Calculated properties

* CaRhH3 in Pm-3m, element: Rh: r2SCAN, harmonic r2SCAN rms vibrational amplitude of Rh per Cartesian direction at 298 K 0.071 Å